Calculated properties

Formula, Symmetry, System, Theory, Remark, Surface formation energy [J/m²]
Sc2Ag2SnS6, C2/m, "(010) surface, 11.2 Å film", DFT-PBEsol, -, 0.85
FeIn₂S₄, No. 121, "(101) facet, film thickness 14.8 Å", DFT-PBEsol, -, 0.52
Hf₄InC₂As, No. 187, "(11-20) facet, film thickness 6.7 Å", DFT (LDA), doubtful: it includes the strain energy of another functional's geometry, 2.46
ZrGeO₄, No. 14, "(010) facet, film thickness 7.0 Å", WC, doubtful: it includes the strain energy of another functional's geometry, 1.17